Calculated properties

| crystal | symmetry | case | theory | remark | result |
|---|---|---|---|---|---|
| Zn3GaRhO6 | R3m | at 600 K | r2SCAN meta-GGA | - | lattice thermal conductivity (a) 17 W/(m K); lattice thermal conductivity (b) 17 W/(m K); lattice thermal conductivity (c) 5.8 W/(m K) |
| Mn2Ba2Sb2O | P63/mmc | at 300 K | r2SCAN+rVV10 | - | lattice thermal conductivity (a) 4.7 W/(m K); lattice thermal conductivity (b) 4.7 W/(m K); lattice thermal conductivity (c) 3.5 W/(m K) |
| CoYC | P42/mmc | at 600 K | r2SCAN meta-GGA | metallic, and in good metals electrons carry most of the heat; the lattice part leaves out scattering by electrons, so may be too high | lattice thermal conductivity (a) 22 W/(m K); lattice thermal conductivity (b) 22 W/(m K); lattice thermal conductivity (c) 7.1 W/(m K) |
| Ca2BaP2 | P-3m1 | at 300 K | r2SCAN+rVV10 | - | lattice thermal conductivity 4.2 W/(m K); isotopically pure lattice thermal conductivity 4.2 W/(m K); lattice thermal conductivity in 100 nm grains 2.7 W/(m K); lattice thermal diffusivity 3.3 mm²/s; isochoric heat capacity 1.27 MJ/(m³ K); heat capacity weighted anharmonic linewidth percent of frequency 1.6 |
| TiLiK2As2 | Ibam | at 600 K | r2SCAN+rVV10 | - | lattice thermal conductivity 1.6 W/(m K); isotopically pure lattice thermal conductivity 1.6 W/(m K); lattice thermal conductivity in 100 nm grains 1.4 W/(m K); lattice thermal diffusivity 1.0 mm²/s; isochoric heat capacity 1.62 MJ/(m³ K); heat capacity weighted anharmonic linewidth percent of frequency 3.0 |
| tetragonal Nb3Si | - | at 600 K | r2SCAN meta-GGA | metallic, and in good metals electrons carry most of the heat; by PBEsol, their part is 6.6 W/(m K) at 300 K; the lattice part leaves out scattering by electrons, so may be too high | lattice thermal conductivity 5.2 W/(m K); isotopically pure lattice thermal conductivity 5.2 W/(m K); lattice thermal conductivity in 100 nm grains 3.6 W/(m K); lattice thermal diffusivity 2.2 mm²/s; isochoric heat capacity 2.37 MJ/(m³ K); heat capacity weighted anharmonic linewidth percent of frequency 1.1 |
| GaGeSe | R-3m | at 300 K | r2SCAN+rVV10 | - | lattice thermal conductivity 14 W/(m K); isotopically pure lattice thermal conductivity 15 W/(m K); lattice thermal conductivity in 100 nm grains 7.0 W/(m K); lattice thermal diffusivity 8.6 mm²/s; isochoric heat capacity 1.61 MJ/(m³ K); heat capacity weighted anharmonic linewidth percent of frequency 0.63 |
| TiOBr | Pmmn | at 300 K | r2SCAN+U+rVV10 | - | lattice thermal conductivity 9.1 W/(m K); isotopically pure lattice thermal conductivity 9.2 W/(m K); lattice thermal conductivity in 100 nm grains 6.5 W/(m K); lattice thermal diffusivity 4.9 mm²/s; isochoric heat capacity 1.86 MJ/(m³ K); heat capacity weighted anharmonic linewidth percent of frequency 1.8 |